Calculated properties

With a mean-field microkinetic model on optB88-vdW//rev-vdW-DF2 (worse than guessing on published processes), we obtain for thermal atomic layer deposition of TiSi₂ on the Si-terminated C49-TiSi₂(021) surface, indexed with a < c < b, from TiF₄, followed by SiCl₄ and then H₂ (doses: 10 Pa for 2 s then 100 Pa for 10 s then 100 Pa for 10 s, with 5 s purges) (remark: this model missed its lab check; some by-products' volatility is assumed; etching; that may be false, as this functional puts deposition too far uphill) a net number of Si atoms deposited per unit area per cycle at 400 °C of -0.60 atoms/nm² and a net number of Ti atoms deposited per unit area per cycle at 400 °C of -0.30 atoms/nm².

Calculations on a N–B defect pair (NO–BSi) in Si₂N₂O (Cmc2₁) (charge +1, spin 1/2, about C1 symmetry, nucleus: Si with 4 N at 1.66 to 1.77 Å, 1.75 Å from the atom with the most spin) with HSE (remark: the isotropic part lacks core polarization) yield an isotropic ²⁹Si hyperfine parameter A_iso of 30.1 MHz and a ²⁹Si anisotropic HFCC A_aniso (A∥ = A_iso + 2A_aniso) of 2.05 MHz.

Calculations on gaseous FeBr2 (name: iron dibromide) with binary-encounter-Bethe (BEB) theory on G0W0 levels//ωB97X-D3(BJ) (remark: not checked against measurements) yield an electron-impact ionization rate constant (Maxwellian EEDF, Te = 2 eV) of 3.6e-16 m³/s, an electron-impact ionization rate constant (Maxwellian EEDF, Te = 3 eV) of 3.1e-15 m³/s, an electron-impact ionization rate constant (Maxwellian EEDF, Te = 5 eV) of 1.9e-14 m³/s and an electron-impact ionization rate constant (Maxwellian EEDF, Te = 10 eV) of 9.3e-14 m³/s.

Calculations on PH₃* → PH₂* + H* on Rh(100) with harmonic transition-state theory on rev-vdW-DF2 (remark: this method missed its lab check on barriers; the saddle is mainly another motion than the bond's breaking) yield a log10 of the rate constant of the forward reaction in s⁻¹ at 200 °C of 12.0, a log10 of the rate constant of the forward reaction in s⁻¹ at 300 °C of 12.0, a log10 of the rate constant of the forward reaction in s⁻¹ at 400 °C of 12.1, a log10 of the reverse reaction rate per site in s⁻¹ at unit coverages and 300 °C of 4.3 and a common logarithm of the reaction probability per molecule striking the surface from the gas at 300 °C of 0.0.

With r²SCAN, we obtain for a vacancy–Be defect pair (VAs–BeAl) in cubic AlAs (charge state +2) (remark: such values missed their lab check, which had only other elements; one k-point can split like atoms by about 0.3 eV) a mean initial-state Al 2p binding energy shift of 3 atoms at 3.8 Å from the defect centre, relative to the pristine crystal of 1.20 eV, a mean initial-state Al 2p binding energy shift of 6 atoms at 4.1 Å from the defect centre, relative to the pristine crystal of 0.50 eV and a mean initial-state Al 2p binding energy shift of 3 atoms at 4.8 Å from the defect centre, relative to the pristine crystal of 0.35 eV.

Calculations on a near-interface P vacancy, HfO₂ on In-terminated (001) InP (4.9 Å into the InP from interface 2, the lower cation-terminated (001) face of InP against HfO2, at a site bonded to 4 In) with HISS (remark: one site in one model; the same calculation in HSE06 missed its lab check) yield a trap energy ET − EV for the +1/-1 transition, with respect to the InP valence band of 1.15 eV.

Calculations on a P–Hf defect pair (PSi–HfSi) in alpha-quartz SiO₂ (charge 0, spin 1/2, about C1 symmetry, nucleus: O with 1 P at 1.58 Å and 1 Hf at 1.98 Å, 1.58 Å from the atom with the most spin) with r2SCAN on HSE06 geometries (remark: this charge is never the stable one) yield a quadrupolar coupling constant χ of oxygen-17 of -5.40 MHz and a net unpaired spin inside the atomic Voronoi polyhedron of 0.017 electrons.

Calculations on Cl at the coincidence interface of Cu(111) with W(110) (one solute atom per 1.11 nm², matched at 10:8 surface cells, rotated by 5.3°, W strained by -0.3% and -2.3%) with GGA-PBEsol (remark: the same calculation in r2SCAN missed its lab check; an idealized interface, with no sites tried inside the W; the conductor would break within itself first) yield a free-surface minus interface segregation energy per solute atom (Rice-Wang, negative = embrittling), with the solute on the W fracture surface of -4.09 eV.